Computed values

At the r2SCAN level, PrCdSbO in P4/nmm shows an average electronic dielectric constant of 10.40, a mean static relative permittivity εs of 25.5, a mean polar phonon frequency of 31 meV and an average phonon energy of 21 meV. At the r²SCAN+rVV10 and r²SCAN level, trigonal Te in P3121 shows an average electronic dielectric constant of 32.78. In experiments on Te (P3121), the electronic permittivity is 23 (trigonal, in the basal plane).